Computed values

HSE06 gives a (10-10)-oriented film of Zr3RhCo2Ga3 (~12 Å thick, indexed on the ordered crystal's axes) a computed E_gap of 0.00 eV. HSE06 predicts that Ni4Al (100) in #74 (film thickness 7.6 Å) has a computed E_gap of 0.00 eV. HSE03 predicts that the (0001) surface of Co3Al4 in R-3m (12.8 Å film) has a computed E_gap of 0.00 eV. HSE06 predicts that Ag2SiAs2 (110) in #122 (film thickness 14.4 Å) has a computed E_gap of 1.38 eV. PBEsol0 predicts that CaPb3Ge2O8 in #5 has a computed E_gap of 4.61 eV. HSE06 predicts that the (100) surface of IrAu2Zn5 in I4/mmm (6.0 Å film) has a computed E_gap of 0.00 eV. HSE06 predicts that MoRuGe (11-20) in #187 (film thickness 10.5 Å) has a computed E_gap of 0.00 eV. PBEsol+DMFT gives Sc5Fe in C2/m a computed E_gap of 0.00 eV.